{"compound": "InAl3P2SbAs", "space_group": "Cm", "system": "-1% biaxial strain in the (100) plane", "method": "DFT-PBEsol", "average volume per atom [Å3/atom]": 23.8}
{"compound": "LaCo2Zn2", "space_group": "I4/mmm, #139", "method": "DFT-HSE06", "remark": "doubtful: a missing or small moment may come from starting with too little spin, or none", "average volume per atom [Å3/atom]": 16.8}
{"compound": "Hf4GaO8", "space_group": "F-43m, #216", "system": "ε_biax = -1% in the (001) plane", "method": "DFT-r2SCAN", "average volume per atom [Å3/atom]": 14.9}
{"compound": "Ti2S3 (titanium(III) sulfide)", "space_group": "R-3c, #167", "method": "DFT-PBEsol", "average volume per atom [Å3/atom]": 17.2}
{"compound": "ordered Hf0.5Zr0.5Cr2", "space_group": "P-3m1, #164", "method": "DFT-PBEsol", "average volume per atom [Å3/atom]": 14.5}
{"compound": "Ti3TaMn4", "space_group": "Fmmm", "method": "DFT-r2SCAN", "average volume per atom [Å3/atom]": 13.3}
{"compound": "ordered TiSe1.5Te0.5", "space_group": "P-6m2, #187", "method": "rev-vdW-DF2", "average volume per atom [Å3/atom]": 23.0}
{"compound": "LaNiSnSi", "space_group": "Cmcm", "method": "DFT-PBEsol", "average volume per atom [Å3/atom]": 20.2}